First-principles data

With SevenNet-0 (machine-learned potential), we obtain for ordered CoGe₀.₄Si₀.₆ in No. 123 a volume per atom of 11.5 Å³ per atom.
Calculations on ZrHf₂TiS₈ in No. 21 (+3% strain applied along the [001] axis) with GGA-PBE yield a volume per atom of 23.3 Å³ per atom.
With GGA-PBEsol, we obtain for TaSiC2 in P3m1 a volume per atom of 12.2 Å³ per atom.
Calculations on ordered Mg₀.₇₅Cd₀.₂₅O in No. 221 ((110) plane strained biaxially by +1%) with WC yield a volume per atom of 10.9 Å³ per atom.
With r²SCAN, we obtain for NbMo₂N₃ in No. 187 a volume per atom of 10.3 Å³ per atom.
With GGA-PBEsol, we obtain for Ba3HfSn2O9 in P4/mmm (at 3 GPa) a volume per atom of 13.9 Å³ per atom.
With GGA-PBEsol, we obtain for Ru2PtAg in P3m1 (-3% biaxial strain in the (0001) plane) a volume per atom of 14.0 Å³ per atom.
With SevenNet-l3i5 (machine-learned potential), we obtain for ordered PtGe₀.₂₅Si₀.₇₅ in No. 31 a volume per atom of 15.8 Å³ per atom.